First-principles data

GaP (F-43m) with Se on 3.12% of the P sites (7.7×10²⁰ cm⁻³), periodic array of neutral dopants, at the undoped r2SCAN lattice, no spin-orbit coupling | LAK on r²SCAN geometries (remark: not checked against measurements; the sampled k-points may miss some valleys) | Fermi level above the conduction band edge: 0.219 eV
AlH3(N(CH3)3)* → AlH3* + N(CH3)3* on Mo(110) precovered with 8.0 Cl per nm², in-plane cell area 1.12 nm² | harmonic transition-state theory on optB88-vdW//rev-vdW-DF2 (remark: the same calculation in rev-vdW-DF2 missed its lab check on clean surfaces' barriers; the barrier may be too high, as the path starts above the reactants' lowest state; the layer rearranges into a higher form than its reference, and a lower one may exist; only an estimate, as no saddle converged; may be too fast, as any rise to the separated fragments isn't counted) | log10 of the reaction probability per collision from the gas (300 °C, if the layer doesn't block it): -8.5
gaseous Pt(CO)3(NMe3)⁺, doublet, cation of: tricarbonyl(trimethylamine)platinum | ωB97X-D3(BJ) | shortest Pt-C distance (center to ligand): 1.966 Å | longest Pt-C distance (center to ligand): 2.004 Å | Pt-N distance: 2.234 Å | smallest C-Pt-C angle: 94 degrees | largest C-Pt-C angle: 150 degrees | smallest C-Pt-N angle: 92 degrees
rutile (101) TiO2/ZrO2 SL, 2/2 cation-layer period, stress-free, P21/c symmetry, axes of the parent rutile cell | r²SCAN+rVV10 (remark: this method missed its lab check; undoped rutile TiO2 comes out much too soft) | soft-mode frequency along a: 200 cm-1 | soft-mode frequency along b: 83 cm-1 | soft-mode frequency along c: 97 cm-1 | soft-mode share of the ionic permittivity along a: 0.72 | soft-mode share of the ionic permittivity along b: 0.36 | soft-mode share of the ionic permittivity along c: 0.10
splitting of CH3CH(CH3)NCHCHNC(CH2)CH3* into CH3CH(CH3)NCH* and CH3C(CH2)NCH* on the (010) face of NiSi terminated by nickel and silicon (b the shortest axis, c the longest) | rev-vdW-DF2 (remark: not checked against measurements) | reaction energy (each species adsorbed separately): -0.05 eV
S/Rh(111) with 12.1 S atoms nm⁻² adsorbed on the originally clean surface, reaction H2S(g) → S(surface) + H2(g), surface area of 0.75 nm² per cell | rev-vdW-DF2//r²SCAN+rVV10 (remark: r2SCAN+rVV10 missed its lab check; a rebuilt layer, which a real surface needn't reach; r2SCAN+rVV10's magnetism here may be an artefact) | mean reaction energy (from zero up to this coverage): -1.33 eV
hydroxylated wurtzite ZnO(0001), with 5.6 bridging OH per nm², gain peak (mostly the O-H stretch of weakly hydrogen-bonded OH bonded to three Zn) in the infrared difference spectrum (after less before, reacting groups only, field normal to the surface, 20 cm-1 line width) of the step O-H* + SiMe3(NMe2) → O-SiMe3* + HNMe2, 1.1 nm² cell | r²SCAN+rVV10 (remark: such values missed their lab check in r2SCAN+rVV10; the slab has an unscreened polarization field; the product may have lower forms) | harmonic wavenumber: 3810 cm-1
Dy2O3 in Ia-3, no. 206, Pt(i) defect, μi = μi(pure element) for every species | HSE06 (remark: a lower state may be missing; a hybrid suits this metal reservoir poorly; the guest's 4f shell is frozen; not checked against measurements) | formation energy with Fermi level in mid gap: 4.14 eV | most stable charge with Fermi level in mid gap: 0.00 e | formation energy with Fermi level at valence band top (charge +4): -3.65 eV | formation energy with Fermi level at valence band top (charge +3): -2.23 eV | formation energy with Fermi level at valence band top (charge +2): -0.79 eV | formation energy with Fermi level at valence band top (charge 0): 4.14 eV
reaction Ru(CH3)Cp(CO)2* → Ru(cyclo[CCHCHCHCH])(CH3)(CO)2* + H* on Ru(0001) precovered with 1.9 (Cp) per nm², in-plane cell area 1.59 nm² | RPBE//rev-vdW-DF2 (remark: the clean surface's value is doubtful) | energy of the transition state less that on the clean surface, both relative to the gas: 0.71 eV
P on Ti's site in amorphous Ti38B25N37, mean over sites | PBEsol on r²SCAN geometries (remark: not checked against measurements; a learned potential made the glass; only 1 site gave a value; sites were chosen for an easy hop of the host's atom) | binding energy to a neighbouring Ti vacancy (positive if they attract): 1.09 eV | activation energy of the vacancy hop relative to Ti's own (barrier difference less binding): -0.52 eV
h-BN in P63/mmc, N on B's site, at the measured lattice, charge -1, spin 1/2, about Cs symmetry, nucleus: B with 3 N at 1.44 to 1.46 Å, 4.45 Å from the atom with the most spin, mean of 2 alike | r²SCAN on HSE06 geometries (remark: a lower, rearranged state exists; in a test radical the isotropic part was over 25% off the all-electron value) | isotropic ¹¹B hyperfine coupling a: 2.04 MHz | axial ¹¹B hyperfine coupling b (A∥ = a + 2b): 0.41 MHz
GaN (P63mc) with Mn on 2.78% of the Ga sites (1.2×10²¹ cm⁻³), periodic array of neutral dopants, at the undoped r2SCAN lattice, site symmetry 3m, no spin-orbit coupling | TASK on r²SCAN geometries (remark: not checked against measurements) | magnetic moment per dopant: 4 μB | magnetic moment on Mn: 3.89 μB | magnetic moment on Mn's neighbors: -0.22 μB
NH3-assisted H2O2 oxidation of the Si–H bond in Si(SiH3)(OH)2-H in water (Si cluster model), 3 extra explicit H2O, preassociated etchant at 1 mol/L, multistep oxidation | ωB97M-V/SMD//B3LYP-D4 (remark: this method missed its lab check; the change with temperature is unreliable) | Gibbs energy barrier at 80 °C (largest rise from the reactants or any minimum reached first): 87.5 kJ/mol | log10 of the Eyring rate per bond in s⁻¹ (80 °C, 1 mol/L of preassociated etchant): -0.1
zinc-blende GaP in F-43m, no. 216, N(P)–H(i) pair, charge 0, spin 1/2, about C3v symmetry, nucleus: P with 4 Ga at 2.36 Å, 9.97 Å from the atom with the most spin, mean of 3 alike | DD-PBE0 on HSE06 geometries | net spin on the atom (in its Voronoi cell): 0.002 electrons
a-Si3N4 (NH2 areal density = 4.3 nm⁻², NH areal density = 4.3 nm⁻²), etch step (*N)SiF3 + HF(g) + HF(g) → *NH + HF(g) + SiF4(g) (HF breaking the last Si-N back bond, with a second HF as the proton's relay; once the site has reacted with 2 HF), at the Si atom initially coordinated to three F at 1.57, 1.58 and 1.59 Å and one N at 1.68 Å, breaking the 1.68 Å bond, 1.16 nm² supercell | r²SCAN+rVV10 (remark: its edge-sharing tetrahedra may be unusually reactive; one patch of a glass that a learned potential made; one site of one small amorphous model; the reference surface relaxed to a lower form; the surface is metastable, as it has a lower form) | length of the new N-H bond in the product: 1.02 Å
the gas-phase ligand exchange TaHCl4 + SiH4 → TaH2Cl3 + SiH3Cl | ωB97X-D3(BJ) | activation entropy at 298 K and 1 bar (from separated reactants, singlet path): -146.4 J/(mol K) | zero-point contribution to the activation enthalpy (from separated reactants, singlet path): 7.7 kJ/mol